Calculated properties

## C1 N2 Pb1 in Pnma
hybrid DFT (HSE06) results
calculated VBM–CBM gap: 2.52 eV

## Ce1 Cu1 Ge1 H1 in P-3m1
hybrid DFT (HSE06) results
calculated VBM–CBM gap: 0.00 eV